Computed values

At the r2SCAN+rVV10 level, the band of the symmetric C-H stretch of CH3 bonded to In (2 modes per cell) at the reacting site after the step O-SiMe3* + InMe3 → O-InMe2* + SiMe4 (earlier: SiMe3(NMe2) binds at O-H and loses NMe2 as HNMe2) on α-cristobalite SiO2(101) with 4.9 single silanols per nm² (1.6 nm² cell) (remark: such values missed their lab check in r2SCAN+rVV10; the product may have lower forms) shows an ω_harm (intensity-weighted mean) of 3031 cm⁻¹, a Morse-estimated fundamental ν_01 of 2903 cm⁻¹ and an ω_harm (D in place of H) of 2171 cm⁻¹.

At the rev-vdW-DF2 level, the band of the Ru-C stretch of CH bonded to two C and Ru (mixed with the skeletal bend at CH bonded to two C and Ru; one mode per cell) at the reacting site after the step RuCp2 → Ru(C5H5)* + C5H5* on Ir(111), with a quarter layer of O in fcc hollows (2×2) (1.0 nm² cell) (remark: such values missed their lab check in r2SCAN+rVV10; the product may have lower forms) shows a harmonic vibrational frequency of 377 cm⁻¹.

At the rev-vdW-DF2 level, the band of the Mo-N stretch of N bonded to Mo and Si (mixed with the twist of NH2 bonded to two Si; Si-N stretch of N bonded to Mo and Si; one mode per cell) at the reacting site after the step N-H* + MoCl5 → N-MoCl4* + HCl on NH2/NH-terminated β-Si3N4(0001) (6.0 NH2 nm⁻², 6.0 NH nm⁻²) (supercell cross-section 1.5 nm²) (remark: such values missed their lab check in r2SCAN+rVV10; other bonds also changed, which the equation doesn't show; the product may have lower forms) shows a harmonic vibrational frequency of 1059 cm⁻¹.

At the rev-vdW-DF2 level, the band of the Al-O stretch of O bonded to Al, C and Ga (mixed with the skeletal bend at O bonded to Al, C and Ga; one mode per cell) at the reacting site after the step O-AlMe(OiPr)* + H2O → O-Al(OH)(OiPr)* + CH4 (earlier: AlMe2(OiPr) monomer binds at O-H and loses Me as CH4) on a-InGaZnO4 (6.9 OH/nm²) (supercell cross-section 1.2 nm²) (remark: such values missed their lab check in r2SCAN+rVV10; one small patch, and a learned potential made the glass; the product may have lower forms) shows a harmonic vibrational frequency of 645 cm⁻¹.